formula & space group & method & result \\
\hline
PtNa2Br4 & I4/mmm & r²SCAN+rVV10 & V/N 27.5 A^3/atom \\
Pt4La2B & P21/m & DFT-r2SCAN & real part of the dielectric function at 633 nm 0.49; ε_2 at 633 nm 15 \\
V2Fe3 & I4/mmm & DFT-r2SCAN & real part of the dielectric function at 633 nm 5.0; ε_2 at 633 nm 20 \\
CaLaAg2 & Fm-3m & DFT-r2SCAN & reflection dip wavelength λ_dip 630 nm; reflectance at the dip 37 % \\
Zn3Co2Hf3 & P-62m & DFT-r2SCAN & Co spin moment magnitude (with SOC) 0.75 Bohr magnetons \\
olivine FePO4 & Pnma & DFT-HSE06 & calculated E_g (direct) 3.87 eV \\
VTlKCl4 & I4mm & r²SCAN+U+rVV10 shifted to the HSE06 gap & refractive index perpendicular to the c axis at 589 nm 1.87; index of refraction along c at a wavelength of 589 nm 1.88 \\
FrNp2O6 & P-1 & r²SCAN+U & V/N 19.6 A^3/atom \\